First-principles data

## SrHfS2 (P63/mmc)
HSE06 hybrid DFT results
calculated least direct gap: 0.74 eV

## hexagonal MgWN2 (P63/mmc)
HSE06 hybrid DFT results
calculated band gap: 1.6 eV

## V3Cu11Sb2 (P4mm)
r2SCAN meta-GGA results
largest atomic moment: 1.28 μB
magnetisation: 0.00 T
size of the spin polarisation at Fermi level: 0.0 %
lead of parallel spins over the best other order: -25 meV per magnetic atom

## ThIr (Cmcm), (010) surface
RPBE results
adsorption energy of C by RPBE: 3.27 eV

## rhombohedral BaCu2Ga(0001) slab (R-3m)
GGA-PBE results
work function: 1.9 eV

## NV⁻ defect with three side carbon atoms in cubic SiC strained by (−2, −2, +1)%
ΔSCF r²SCAN with Berry-phase dipoles results
Stark dipole along z: -0.467 D

## Ni4SiP (P-6), (10-11) surface
RPBE results
adsorption energy of H by RPBE: -0.53 eV

## L12 LaPd3 (Pm-3m), (111) surface
GGA-PBE results
work function: 3.6 eV

## MgAu8 (P-31m), (10-10) surface
r2SCAN meta-GGA results
surface energy: 1.0 J/m²

## L12 TaCo3 (Pm-3m), (111) surface, no spin
GGA-PBE results
surface energy: 2.8 J/m²

## trigonal BaMg2BiSb (P3m1)
HSE06 hybrid DFT results
net moment: 0.0 μB per atom

## triclinic Pt4AgGe (P-1)
r2SCAN meta-GGA results
energy of formation: -0.2 eV per atom